Calculated properties

## t-ZrO2 (110) slab in vacuum (P42/nmc, 6 cation layers), clean surfaces, biaxial strain ε = -1.5%, indices of the 3.6 × 3.6 × 5.2 Å bulk cell
r2SCAN+rVV10 results
remark: not checked against measurements
xx component of the bulk stress tensor at equal strain (x along the 5.01 Å in-plane cell vector, positive for tension): -8.00 GPa
bulk in-plane stress normal to the 5.01 Å cell axis at the film's strain (negative if compressive): -5.96 GPa
absolute in-plane shear stress of the equally strained bulk along the 5.01 Å lattice vector: 0.00 GPa

## M-phase (P21/c) HfO2 (010) film with 6 layers of metal ions and vacuum on both sides, ε_xx = ε_yy = -1.5%, clean slab
r2SCAN+rVV10 results
remark: not checked against measurements
xx component of the bulk stress tensor at equal strain (x along the 5.01 Å in-plane cell vector, positive for tension): -4.49 GPa
bulk in-plane stress normal to the 5.01 Å cell axis at the film's strain (negative if compressive): -3.77 GPa
absolute in-plane shear stress of the equally strained bulk along the 5.01 Å lattice vector: 1.41 GPa
longitudinal surface stress along the 5.01 Å edge of the surface cell (negative if compressive): -0.53 N/m
surface stress σ_s perpendicular to the 5.01 Å cell vector (negative if compressive): 2.73 N/m
magnitude of the surface stress f_xy (x along the 5.01 Å cell edge): 0.23 N/m